Rb<sub>2</sub>NiO<sub>2</sub> (110) [I4/mmm, no. 139] by r2SCAN (remark: on (110), C next to Ni, H to Ni, O and Rb) -> DFT-r2SCAN reaction barrier for CH<sub>4</sub> dissociation from the adsorbed molecular precursor 1.70 eV, dissociative adsorption barrier of gas-phase CH<sub>4</sub> (r2SCAN) 1.58 eV, CH<sub>4</sub> dissociation TS energy (r2SCAN) 1.58 eV
Ba5Bi3O [I4/mcm], (100) surface by r2SCAN (remark: on (100), C next to Ba, H to Ba and Bi) -> DFT-r2SCAN reaction barrier for CH<sub>4</sub> dissociation from the adsorbed molecular precursor 1.49 eV, dissociative adsorption barrier of gas-phase CH<sub>4</sub> (r2SCAN) 1.333 eV, CH<sub>4</sub> dissociation TS energy (r2SCAN) 1.33 eV
B27 hafnium monoboride (101) by r2SCAN (remark: on the Hf side of (101), next to Hf) -> DFT-r2SCAN reaction barrier for CH<sub>4</sub> dissociation from the adsorbed molecular precursor 0.33 eV, dissociative adsorption barrier of gas-phase CH<sub>4</sub> (r2SCAN) 0.082 eV, r2SCAN final-state (FS) energy of CH<sub>4</sub> split into neighbouring adsorbates -1.77 eV, CH<sub>4</sub> dissociation TS energy (r2SCAN) 0.08 eV
CsGaTe2 [C2/c], (010) surface by r2SCAN (remark: on (010), C next to Ga, H to Te) -> DFT-r2SCAN reaction barrier for CH<sub>4</sub> dissociation from the adsorbed molecular precursor 3.06 eV, dissociative adsorption barrier of gas-phase CH<sub>4</sub> (r2SCAN) 2.981 eV, CH<sub>4</sub> dissociation TS energy (r2SCAN) 2.98 eV
Dy<sub>3</sub>Cu<sub>2</sub>Ga<sub>3</sub> (010) [Cmcm, no. 63] by r2SCAN (remark: on (010), C next to Dy, H to Cu and Dy) -> DFT-r2SCAN reaction barrier for CH<sub>4</sub> dissociation from the adsorbed molecular precursor 0.97 eV, dissociative adsorption barrier of gas-phase CH<sub>4</sub> (r2SCAN) 0.758 eV, r2SCAN final-state (FS) energy of CH<sub>4</sub> split into neighbouring adsorbates 0.23 eV, CH<sub>4</sub> dissociation TS energy (r2SCAN) 0.76 eV
L12 TaIr3 [Pm-3m], (111) surface by r2SCAN (remark: on (111), next to Ir) -> DFT-r2SCAN reaction barrier for CH<sub>4</sub> dissociation from the adsorbed molecular precursor 0.69 eV, dissociative adsorption barrier of gas-phase CH<sub>4</sub> (r2SCAN) 0.619 eV, CH<sub>4</sub> dissociation TS energy (r2SCAN) 0.62 eV
Sc<sub>5</sub>Ge<sub>4</sub> (010) [Pnma, no. 62] by r2SCAN (remark: on (010), C next to Sc, H to Ge and Sc) -> DFT-r2SCAN reaction barrier for CH<sub>4</sub> dissociation from the adsorbed molecular precursor 0.87 eV, dissociative adsorption barrier of gas-phase CH<sub>4</sub> (r2SCAN) 0.759 eV, r2SCAN final-state (FS) energy of CH<sub>4</sub> split into neighbouring adsorbates -0.15 eV, CH<sub>4</sub> dissociation TS energy (r2SCAN) 0.76 eV
Ti5V [Amm2], (010) surface by r2SCAN (remark: on (010), next to Ti) -> DFT-r2SCAN reaction barrier for CH<sub>4</sub> dissociation from the adsorbed molecular precursor 0.61 eV, dissociative adsorption barrier of gas-phase CH<sub>4</sub> (r2SCAN) 0.52 eV, CH<sub>4</sub> dissociation TS energy (r2SCAN) 0.52 eV